Computed values

DFT-r2SCAN predicts that vacancy-mediated migration of Ru in molybdenum monocarbide (MoC) in P6̄m2, hexagonal (on the Mo sublattice, in a pair with one Mo vacancy) (remark: not checked against measurements) has a vacancy–solute binding energy, positive for attraction of 0.30 eV.
LAK ΔSCF on r²SCAN geometries gives the O atom (of those within 4 Å) whose 1s level changes most at interstitial H (charge -1) in In-Ga-Zn oxide (amorphous, 1:4:1 metal atomic ratio) (remark: not checked against measurements; a learned potential made the glass; some sites include a lasting rearrangement of the glass; most sites probably have a lower form) a site-to-site variation (1σ) in the O 1s core-level shift across 8 sites of 0.51 eV.